rock-salt rubidium iodide in Fm-3m, cubic, under 1 GPa / GGA-PBEsol (remark: doubtful) / mean linear thermal expansion coefficient at 300 K: 27.87 10⁻⁶/K / mean Grüneisen parameter at 300 K: 1.471; vs expt.: RbI (Fm-3m) at ambient pressure: linear thermal expansion coefficient 39.2 10⁻⁶/K (283 K); RbI (NaCl structure, Fm-3m) at ambient pressure: Grüneisen parameter 1.51 (298 K, thermodynamic)
ScCuSn in F-43m, cubic / PET-MAD-S 1.6 (machine-learned potential) (remark: without LO-TO splitting) / top optical phonon: 226 cm-1
Ga3P2Sb in P3m1, trigonal / PET-OMAD-S (machine-learned potential) / shear modulus (Hill average): 36.07 GPa / Young's modulus (Hill average): 91.55 GPa / elastic constant C11: 116.7 GPa / elastic constant C12: 42.40 GPa / elastic constant C13: 34.59 GPa / elastic constant C33: 138.5 GPa
Lu in P63/mmc, +1% uniaxial strain along [0001] / GGA-PBEsol / resistivity times mean free path, ρλ (in the basal plane): 13.38 10⁻¹⁶ Ω m² / resistivity times mean free path, ρλ (along c): 5.860 10⁻¹⁶ Ω m² / energy relative to the unstrained cell: 0.931 meV/atom / uniaxial stress, positive in tension: 0.939 GPa